First-principles data

PBE0-D3(BJ)/SMD//B3LYP-D4 gives H3PO4 + GaCl2(PH2)(H2O) = P(O)(OH)2(OGaCl2(H2O)) + PH3 (aqueous, forward reaction) (pure water as a continuum only, non-dissociated solutes at 1 mol/L) (remark: checked against only a few measurements) a reaction free energy at 25 °C of -33.1 kJ/mol.

r2SCAN-D4/SMD//B3LYP-D4 gives the aqueous reaction HCl + Ta(O)(OH)2(OTa(O)(OH)2) → Ta(O)Cl(OH)2 + Ta(O)(OH)3 (undissociated molecules at 1 mol/L in pure water, no explicit solvent) (remark: checked against only a few measurements) a reaction free energy at 25 °C of -13.2 kJ/mol.

DLPNO-CCSD(T)/CBS//B3LYP-D4 plus ωB97M-V/SMD solvation gives the aqueous reaction H2O + H14Si9 (SMILES [SiH2]1[SiH]2[SiH2][SiH]3[SiH2][SiH]1[SiH2][SiH]3[SiH2]2) → H14OSi9 (SMILES O[Si]12[SiH2][SiH]3[SiH2][SiH]([SiH2][SiH]1[SiH2]3)[SiH2]2) + H2 (pure water as a continuum only, non-dissociated solutes at 1 mol/L) (remark: checked against only a few measurements) a reaction free energy at 25 °C of -34.0 kJ/mol.

ωB97M-V/C-PCM//B3LYP-D4 gives the reaction HF + SiH(OH)(AsH2)(SiH3) → SiF(OH)(AsH2)(SiH3) + H2 in aqueous solution (pure water as a continuum only, non-dissociated solutes at 1 mol/L) (remark: checked against only a few measurements) a reaction free energy at 25 °C of -117.2 kJ/mol.

LC-ωPBE-D3(BJ)/SMD//B3LYP-D4 predicts that the reaction CH3C(O)OOH + SiF(OH)(SiH3)2 → CH3COOH + SiF(OH)(SiH3)(OSiH3) in aqueous solution (pure water as a continuum only, non-dissociated solutes at 1 mol/L) (remark: checked against only a few measurements) has a reaction free energy at 25 °C of -540.0 kJ/mol.

ωB97M-V/C-PCM//B3LYP-D4 gives the aqueous reaction HF + Zr(OH)3(OZrF3) → ZrF4 + Zr(OH)4 (undissociated molecules at 1 mol/L in pure water, no explicit solvent) (remark: checked against only a few measurements) a reaction free energy at 25 °C of -22.2 kJ/mol.

ωB97M-V/SMD//B3LYP-D4 predicts that the aqueous reaction NH3 + Si(OH)3(OSi(OH)3) → Si(OH)3(NH2) + Si(OH)4 (undissociated molecules at 1 mol/L in pure water, no explicit solvent) (remark: checked against only a few measurements) has a reaction free energy at 25 °C of 44.4 kJ/mol and an electronic reaction energy of 54.8 kJ/mol.

ωB97M-V/C-PCM//B3LYP-D4 gives the reaction H2O + GeH(OH)(GeH3)2 → GeH4 + GeH(OH)2(GeH3) in aqueous solution (pure water as a continuum only, non-dissociated solutes at 1 mol/L) (remark: checked against only a few measurements) a reaction free energy at 25 °C of -18.7 kJ/mol.